Computed values

| crystal | space group | case | method | result |
|---|---|---|---|---|
| Mg6TiO8 | Fm-3m | - | B1WC | calculated direct gap E$_{g}$,dir 5.340 eV |
| LiScSeTe | R3m, no. 160 | - | DFT-HSE06 | calculated direct gap E$_{g}$,dir 2.514 eV |
| Pd$_{3}$ZnO$_{6}$ | Cmmm, no. 65 | -1.5% axial strain along [010] at fixed cross-section | DFT-HSE06 | calculated direct gap E$_{g}$,dir 1.221 eV; median energy of optical transitions 4.786 eV; E$_{strain}$ 3.147 meV per atom; uniaxial stress σ (positive in tension) -5.786 GPa |
| CH$_{3}$N$_{3}$O$_{2}$Se | P$\bar{1}$, no. 2 | under 8 GPa pressure | DSH | calculated direct gap E$_{g}$,dir 6.655 eV |